## 1T-HfSe2 (P-3m1), -1.5% biaxial strain in the (0001) plane
PBE+D3(BJ) results
strain energy: 5.124 meV atom⁻¹
average in-plane stress (tensile positive): -2.268 GPa

## ordered Si0.5Ge0.5 (P3m1), -1% uniaxial strain along [1-100]
GFN1-xTB (tight binding) results
strain energy: 0.803 meV atom⁻¹
tension-positive uniaxial stress: -1.102 GPa

## ordered Cd0.5Mg0.5Te (P3m1), +1.6% biaxial strain in the (0001) plane
PET-MAD-S 1.6 (machine-learned potential) results
strain energy: 3.689 meV atom⁻¹
average in-plane stress (tensile positive): 1.049 GPa

## TiSrO3 (Imma), -0.8% biaxial strain in the (001) plane
rigid-ion Morse (force field) results
remark: doubtful
strain energy: 1.734 meV atom⁻¹
average in-plane stress (tensile positive): -2.916 GPa